DFT results

Aluminum at an interstitial site in IrO2 (P4_2/mnm, no. 136) was studied in r²SCAN (remark: not checked against measurements), where its E_sol(Al) vs. bulk Al equals -1.38 eV.